Simulation summary

Crystal; Symmetry; System; Functional; Remark; Density of states within about 0.4 eV of the Fermi level [states/eV per atom]
MgZr₃C₂; P6₃/mmc; N dopant on a C site, 1 in 12; r2SCAN+D3(BJ); -; 0.507
ZnC; P-3m1; -; r2SCAN+D3(BJ); -; 0.128
HfZr3N; Pm-3m; -; DFT-PBEsol; -; 0.832
Pt6CuAgZn; Fmm2; -; r2SCAN+SOC; -; 0.762
Sc₃Se₂; Pnma; W dopant on a Sc site (site 2 of 3), 1 in 24; hybrid DFT (HSE06); -; 0.401
La2Cr2CSi2; I4/mmm; -; optB86b-vdW; -; 0.932
La3Y3ScSe8; R-3m; neutral Se vacancy (5-fold site), 30-atom cell; hybrid DFT (HSE06); -; 0.383
Pt₃In₂; P6₃/mmc; Pb dopant on an In site (site 2 of 3), 1 in 16; HISS; -; 0.161
Mg₃Pt₁₂Ag; P4/mmm; -; DFT-PBEsol; -; 0.769
L12 TiPd₃; -; Li dopant on a Ti site, 1 in 8; DFT (r2SCAN); doubtful: the average over energy may be far from the value at the Fermi level itself, and can even change the other way; 0.388
Hf₅Al₁₁; P4mm; Sn dopant on an Al site (site 2 of 7), 1 in 22; OFR2; -; 0.374
TiNiSnS3; -; As substituting for Sn in a sheet, 1 in 6; DFT (LDA); -; 0.406